Calculated properties

When a neutral hafnium interstitial in HfO6Pt2 (space group P-31m) (pure-element reservoirs, 27-atom supercell) is calculated with DFT (PBEsol), the formation energy is -2.46 eV.

We ran MACE-MPA-0 (machine-learned potential) on O6Ti3Y (space group R3) and found that its isotropic aggregate V_S is 3.159 km/s and its Debye temperature from elastic constants is 471.2 K.

When a neutral boron vacancy in B2CoO6Tl (space group R-3) (30-atom host supercell) is calculated with DFT (PBEsol), the net μ_spin per cell is 3 μB and the largest on-site spin moment is 0.559 μB.

When the (11-20) surface of PdCo2NiGe2 (space group P3m1) (4.0 Å film) is calculated with DFT (PBEsol), the avg. NN distance r_NN is 2.389 Å, the height difference between the highest and lowest nuclei in the film is 2.350 Å and the smallest interatomic separation is 2.298 Å.

When CoIrPd6Zn8 (space group I4/mmm) is calculated with r2SCAN meta-GGA, the calculated bandgap is 0.00 eV.

When silver-site lead in AgBrO2Sr2 (space group R-3m) (substitution level 1/4) is calculated with r2SCAN meta-GGA, the unit-cell parameter a is 4.021 Å, the c is 30.14 Å, the average of the 2 shortest interatomic distances from the doping site is 2.258 Å and the change in average atomic volume is 1.141 %.

When oxygen-site selenium in OSZn2 (space group I-42d) (substitution level 1/10) is calculated with MS0, the calculated maximum gap around the Fermi energy is 1.580 eV and the calculated energy of the lowest unoccupied state relative to the highest occupied state is 1.580 eV. Experimentally, ZnO0.5S0.5 (alloy) has a band gap of 2.6 eV (films by pulsed laser deposition and ALD).

When La2Ni3Zn5 (space group P-4m2) is calculated with r2SCAN meta-GGA, the unit-cell parameter a is 4.008 Å and the c is 10.96 Å.

When V substituting for Nb in a sheet of NbOBr2 (1 in 8) is calculated with HSE06 hybrid DFT, the calculated maximum gap around the Fermi energy is 1.982 eV and the calculated energy of the lowest unoccupied state relative to the highest occupied state is 1.982 eV.

When MoTa4(1 0 1) surface (space group I4/mmm) (9.5 Å thick) is calculated with HSEsol (remark: doubtful: it includes the strain energy of another functional's geometry), the surface energy σ is 3.21 J/m^2.

When Rb3WO3F3 (space group R3) is calculated with PBE0, the calculated maximum gap around the Fermi energy is 6.996 eV and the calculated energy of the lowest unoccupied state relative to the highest occupied state is 6.996 eV.

We ran vdW-DF-C09 on a substitutional silver atom in ruthenium (with 2.78% silver) and found that its mean density of states in a window of roughly ±0.4 eV centred on E_F is 0.810 states/eV per atom.

When a thin film exposing the (010) face of Ca2O6PbSn (thickness ≈ 12 Å, indices referred to the ordered cell, Se substituted for the outermost O) is calculated with r2SCAN meta-GGA, the electron affinity (EA) is 5.51 eV.

When ordered AlAs0.6Sb0.4(0 1 0) surface (space group Cm) (8.3 Å thick) is calculated with MS0, the electron affinity (EA) is 4.10 eV.

We ran r2SCAN-L on FeNbO6Pb2 (space group Amm2) (remark: not the ground state) and found that its mean density of states in a window of roughly ±0.4 eV centred on E_F is 0.209 states/eV per atom, its spin polarisation in the vicinity of the Fermi level is -52.82 % and its largest on-site spin moment is 3.728 μB. In experiments on PbFe0.5Nb0.5O3 (alloy, rhombohedral perovskite, R3), the ordered moment is 0.8 μB (polycrystal, for Fe, 77 K, neutron diffraction).

We ran revTPSS on tellurium-site antimony in a sheet of tungsten ditelluride (substitution level 1/24) and found that its calculated maximum gap around the Fermi energy is 0.988 eV and its calculated energy of the lowest unoccupied state relative to the highest occupied state is 0.000 eV.